single Br atom inserted into amorphous Ta2N, in one cell, at the most stable site, with nearby atoms Ta 2.61, Ta 2.63, Ta 2.71, Ta 2.75, Ta 2.76, N 2.89 Å away
functional: DFT-r2SCAN
remark: a most stable site has a host atom moved to another place, and a lower one may have been missed; a learned potential made the glass
lowest of the three normal-mode frequencies of bromine in a rigid host: 118 cm^-1
second-highest of the three vibrational frequencies of Br in the frozen host: 186 cm^-1
frequency of the highest of three localized Br vibrations with the host held fixed: 202 cm^-1